DFT results

formula; space group; functional; remark; highest-frequency Γ mode without LO–TO splitting [cm⁻¹]
trigonal GaInSeTe; P3m1, no. 156; SevenNet-0+D3(BJ) (machine-learned potential); without LO-TO splitting; 239
monoclinic Ti2HfN3; C2/c, no. 15; PET-OMat-S (machine-learned potential); without LO-TO splitting; 635
trigonal ZnHgSeTe; P3m1, no. 156; Stillinger-Weber (force field); without LO-TO splitting; 291
orthorhombic NbTa2Si6; C222, no. 21; DFT (PBE); without LO-TO splitting; 397
orthorhombic MoHfO5; Pmn21, no. 31; DFT (PBEsol); without LO-TO splitting; 946
trigonal AlGaNP; P3m1, no. 156; PET-OMat-S (machine-learned potential); without LO-TO splitting; 519
KYAl8; C2/m; DFT (LDA); without LO-TO splitting; 407
VRuO4; P21/c; DFT (LDA); without LO-TO splitting; 646
Li4BaP2; I41/amd; PET-MAD-S 1.6 (machine-learned potential); without LO-TO splitting; 570
rhombohedral AlGaHgO4; R3m, no. 160; DFT (PBEsol); without LO-TO splitting; 670
orthorhombic In2Sc3N5; Immm, no. 71; DFT (PBEsol); without LO-TO splitting; 602
monoclinic LuYLa2O6; Cm, no. 8; MACE-MPA-0 (machine-learned potential); without LO-TO splitting; 527